Task: estimate the r²SCAN with HSE06 band edges result for a film of crystalline Zr3NbC4 on a-ZrO2, with 2 interfacial O atoms per nm² (remark: a learned potential made the glass; doubtful).
Answer: hole Schottky barrier 4.318 eV

Task: estimate the r²SCAN result for a film of crystalline MoC on a-ZrO2, with 7 interfacial O atoms per nm² (remark: a learned potential made the glass; this method failed its lab check).
Answer: eWF 4.621 eV

Q: What does r²SCAN+rVV10 give for a rhombohedral Sb2Te2Se(0001)/SiO2(001) [P4_12_12] junction?
A: The ideal work of separation is 0.70 J/m², the shortest film–substrate distance is 2.36 Å and the interface dipole potential step ΔV is -2.72 eV.

Q: What does r²SCAN with HSE06 band edges give for a PdCoO2/CdSe(000-1) Schottky junction (remark: this method failed a lab check: a barrier's change between two contacts on one III–V crystal; this method failed a lab check: a barrier's change between two nitrides or other such compounds on Si or Ge)?
A: The electron Schottky barrier is 0.73 eV and the hole Schottky barrier is 0.68 eV.

Q: What does r²SCAN+rVV10 give for a cubic Co2MnSi(110)/cubic Cu3TaS4(110) junction?
A: The shortest film–substrate distance is 2.17 Å and the interface dipole potential step ΔV is 0.65 eV.

Q: What does r²SCAN with HSE06's opening give for amorphous SiO2/largely crystalline HfO2 with a mixed oxide layer of 75% Tl and 25% Sc (remark: a learned potential made the glass)?
A: The theoretical band gap E_g of the slab is 3.817 eV.

Q: What does r²SCAN+rVV10 give for a fcc Pd(111)/rhombohedral MgTiO3(0001) junction (remark: this method failed a lab check: work of separation)?
A: The ideal work of separation is 1.01 J/m².

Q: What does dielectric-dependent PBE0 give for a-Ta2O5 deposited on Ge7Sn (remark: a learned potential made the glass; this method failed its lab check)?
A: The theoretical insulator bandgap E_g is 5.679 eV.